Relaxed structures from a DFT study of SiH2I adsorbed on Si-terminated CoSi2(111) precovered with 6.3 CH2CHCH2 per nm²

They can include metastable forms and reference structures, such as a clean host or a free molecule. Learned potentials proposed many of the starting structures, and made any amorphous part.

A slab (C21Co36H35Si72), relaxed in rev-vdW-DF2 with the first 54 atoms held:
164
Lattice="11.3475 0 0 -5.6737 9.8272 0 0 0 30" pbc="T T F"
Si 0 2.184 6
Si 3.783 2.184 6
Si 7.565 2.184 6
Si -1.891 5.46 6
Si 1.891 5.46 6
Si 5.674 5.46 6
Si -3.782 8.735 6
Si 0 8.735 6
Si 3.783 8.735 6
Co 1.891 1.092 6.772
Co 5.674 1.092 6.772
Co 9.456 1.092 6.772
Co 0 4.368 6.772
Co 3.783 4.368 6.772
Co 7.565 4.368 6.772
Co -1.891 7.643 6.772
Co 1.891 7.643 6.772
Co 5.674 7.643 6.772
Si 0 0 7.544
Si 3.783 0 7.544
Si 7.565 0 7.544
Si -1.891 3.276 7.544
Si 1.891 3.276 7.544
Si 5.674 3.276 7.544
Si -3.783 6.552 7.544
Si 0 6.552 7.544
Si 3.783 6.552 7.544
Si 1.891 1.092 9.088
Si 5.674 1.092 9.088
Si 9.456 1.092 9.088
Si 0 4.368 9.088
Si 3.783 4.368 9.088
Si 7.565 4.368 9.088
Si -1.891 7.643 9.088
Si 1.891 7.643 9.088
Si 5.674 7.643 9.088
Co 0 0 9.861
Co 3.783 0 9.861
Co 7.565 0 9.861
Co -1.891 3.276 9.861
Co 1.891 3.276 9.861
Co 5.674 3.276 9.861
Co -3.783 6.552 9.861
Co 0 6.552 9.861
Co 3.783 6.552 9.861
Si 0 2.184 10.633
Si 3.783 2.184 10.633
Si 7.565 2.184 10.633
Si -1.891 5.46 10.633
Si 1.891 5.46 10.633
Si 5.674 5.46 10.633
Si -3.782 8.735 10.633
Si 0 8.735 10.633
Si 3.783 8.735 10.633
Si 5.687 3.272 12.127
Si -0.043 6.513 12.148
Si 3.775 6.528 12.134
Si 1.895 9.816 12.121
Si -1.867 3.247 12.181
Si 1.858 3.216 12.16
Si -3.779 6.584 12.182
Si -5.639 9.811 12.165
Si -1.95 9.783 12.168
Co 3.768 2.16 12.894
Co -0.031 8.7 12.87
Co 7.542 2.151 13.009
Co 1.838 5.408 12.97
Co 5.643 5.435 13.031
Co 3.754 8.706 13
Co -1.927 5.46 13.053
Co 0.069 2.102 13.195
Co -3.792 8.773 13.217
Si 5.633 1.052 13.449
Si 9.445 1.067 13.548
Si 3.751 4.319 13.496
Si 1.847 7.622 13.47
Si -0.027 4.332 13.579
Si 7.54 4.347 13.562
Si 5.651 7.625 13.566
Si -1.844 7.683 13.718
Si 2.06 1.133 13.894
Si 4.174 2.4 15.222
Si 2.516 5.824 15.174
Si 0.456 8.986 15.155
Si 8.131 2.494 15.274
Si -1.289 5.804 15.322
Si 6.241 5.771 15.336
Si 4.335 9.076 15.298
Co 6.225 1.423 15.544
Si 0.691 2.442 15.507
Si -3.207 9.036 15.542
Co 4.377 4.634 15.611
Co 2.437 8.022 15.58
Co 10.072 1.453 15.659
Co 0.639 4.693 15.676
Co 8.169 4.698 15.7
Co 6.212 7.976 15.689
Co -1.337 7.891 16.066
Co 2.497 1.341 16.448
Si -1.307 3.606 16.456
Si 4.578 0.32 16.649
Si 8.093 0.323 16.61
Si 6.197 3.527 16.629
Si 2.533 3.781 16.647
Si 0.708 6.85 16.588
Si 4.312 6.853 16.605
Si -3.304 6.803 16.738
Si 0.449 0.239 16.809
C -0.921 7.951 18.108
H 4.245 2.142 18.3
C 3.155 2.154 18.325
H 2.804 6.126 18.287
C -0.555 9.4 18.309
H 4.396 9.425 18.302
H 0.532 9.476 18.301
C 3.667 6.802 18.437
C 0.194 6.956 18.407
C 7.994 0.781 18.535
C 2.415 0.983 18.522
H 7.658 3.398 18.506
C 2.546 3.506 18.518
C 6.585 3.662 18.529
C 11.047 0.025 18.567
H 7.056 1.332 18.56
H 8.789 1.543 18.573
H 6.517 6.539 18.601
C -3.776 6.864 18.609
H -1.828 7.707 18.647
H 3.228 7.786 18.632
H 2.89 0.029 18.743
H 6.568 4.739 18.71
H -0.203 5.974 18.712
H -0.693 2.185 18.872
H 1.523 3.451 18.919
H -3.834 7.93 18.885
H 1.488 1.143 19.052
H 3.163 4.178 19.123
H 0.929 7.307 19.146
H 5.901 9.068 19.133
H -0.914 9.824 19.259
C -0.468 1.252 19.41
H -2.617 5.128 19.377
H 4.816 5.283 19.518
H 5.591 1.953 19.578
C 4.44 6.305 19.602
C 5.949 2.976 19.701
C -2.999 6.119 19.651
C 2.442 9.75 19.749
H 3.401 9.258 19.886
C -0.355 1.301 20.742
C 1.562 9.585 20.744
H 6.254 0.23 20.767
C 4.66 6.943 20.759
C 5.859 3.501 20.928
C -2.748 6.585 20.879
H 4.301 7.954 20.956
H 6.233 4.502 21.155
H -3.096 7.572 21.197
H -0.112 0.412 21.331
H -0.497 2.235 21.291
H -2.176 6.004 21.604
H 5.215 6.461 21.566
H 1.819 8.959 21.601
H 5.432 2.929 21.753
